{"compound": "Mg3Fe3(AsO4)4", "space_group": "P21/c", "method": "r2SCAN+U shifted to the HSE06 gap", "n(0)": 1.77, "electronic contribution to the dielectric constant": 3.15, "refractive index n (λ = 589 nm)": 1.80, "long-wavelength birefringence": 0.032, "Δn(589 nm)": 0.035, "Abbe value": 37}